Calculated properties

[r2SCAN] Y3AuZn (Cmcm, No. 63): elastic constant C11 = 112 GPa, elastic constant C12 = 45.3 GPa, elastic constant C13 = 44.8 GPa, elastic constant C22 = 88.4 GPa, elastic constant C23 = 55.6 GPa, elastic constant C33 = 102 GPa
[r2SCAN] BaGaNbO5 (C2/c): m*_DOS (electrons) = 1.4 m₀, N_c at 300 K = 4.3e+19 per cm³, CB1–CB2 separation = 0.18 eV, hole mass = 3.7 m₀, density of states effective mass of holes = 6.1 m₀, N_v at 300 K = 3.8e+20 per cm³